First-principles data

NbRuGa (space group P63/mmc)
functional: r²SCAN
Drude plasma frequency: 5.62 eV
Fermi velocity vF (rms): 5.95 ×10⁵ m/s
product of resistivity and mean free path: 9.51 ×10⁻¹⁶ Ω m²
smallest principal plasma frequency: 5.19 eV
max. plasma freq.: 6.39 eV
ρλ product along the best axis: 7.86 ×10⁻¹⁶ Ω m²